First-principles data

Calculations on the gas-phase reaction BH2(NHMe) → BH3 + HN=CH2 with transition-state theory on CCSD(T)//PBE0-D3(BJ) (remark: not checked against measurements; the saddle lies below the separated products) yield a log10 of the high-pressure rate constant in s⁻¹ (200 °C) of -13.4, a log10 of the high-pressure rate constant in s⁻¹ (300 °C) of -8.7 and a log10 of the high-pressure rate constant in s⁻¹ (400 °C) of -5.4.
Calculations on Cl_Zr in free-standing monolayer β-ZrNCl with DFT-HSE06 (remark: the same atoms are lower as another defect; an unsure charge correction; such values missed their lab check) yield a transition level above valence band (+2/+1) of 0.36 eV, a transition level below conduction band (+2/+1) of 2.53 eV and a transition level relative to the vacuum level (+2/+1) of -7.07 eV.
Calculations on the reaction Rh(CH3CH(CH2)CH3)F* → Rh(CH3CH(CH2)CH3)* + F* on Al/Rh-terminated RhAl(110) with r2SCAN+rVV10//rev-vdW-DF2 (remark: the same calculation in rev-vdW-DF2 missed its lab check) yield an activation barrier from the adsorbed reactant of 0.28 eV.
Calculations on interstitial B at the metastable form of the coincidence interface of RuAl(110) with O-terminated α-quartz SiO2(0001) (one solute atom per 1.26 nm², matched at 10:6 surface cells, rotated by 0°, SiO2 strained by 1.1% and -1%) with DFT-PBEsol (remark: the same calculation in r2SCAN missed its lab check; an idealized interface, with no sites tried inside the SiO2; the partner has distorted; the clean interface may be only metastable; the interface was relaxed in a higher electronic state; the conductor would break within itself first; the fracture surfaces are metastable; the bare oxygen-rich face may have a lower form) yield a Rice-Wang change in the work of separation per solute atom (negative if embrittling) (solute on the RuAl fracture surface) of -0.10 eV.
Calculations on the [011]-oriented step edge on the aluminum-terminated (100) face of ruthenium monoaluminide (space group #221) (unreconstructed, one layer high, from the vicinal (2 -1 1) surface with terraces 4.2 Å wide, third lowest-energy edge termination in PBEsol at midway chemical potentials, whose least coordinated atom is Ru with 8 neighbours, with 1 fewer Al atom per period than the crystal and its terraces would have) with RPBE on rescaled PBEsol geometries (remark: such dipoles came out smaller than the few measured ones) yield a step dipole moment per period (positive if it lowers the work function) of -0.770 D.
Calculations on polar orthorhombic (Pca21) HfO2 with uncompensated vacancies on 3.12% of the O sites ((001) film at +2% biaxial strain, Hf32O62 cell, single domain, axis 1 the long one and 3 along the polarization as counted from fluorite) with DFT (LDA) (remark: not checked against measurements) yield a piezoelectric constant e33 of -2.30 C/m², a piezoelectric constant e31 of -1.94 C/m², a piezoelectric constant e32 of -1.52 C/m², a piezoelectric constant e15 of -0.35 C/m² and a piezoelectric constant e24 of 0.57 C/m².
Calculations on the reaction Ru(Me-amd)(CO)* → Ru(Me-amd)* + CO* on Ru(10-15) (Me-amd: N,N'-dimethylacetamidinate) with optB88-vdW//rev-vdW-DF2 (remark: the same calculation in rev-vdW-DF2 missed its lab check) yield an activation barrier from the adsorbed reactant of 0.10 eV.
Calculations on the polar Pca2₁ phase of ZrO$_2$ with 6.25 cat.% In and compensating vacancies on 1.56% of O sites (stress-free, one quasi-random Zr30In2O63 cell, uniform polarization reversal through the tetragonal structure) with r2SCAN+rVV10 yield a mean travel of the anions relative to the cations of 0.542 Å and an effective charge of an anion over its travel of -1.97 e.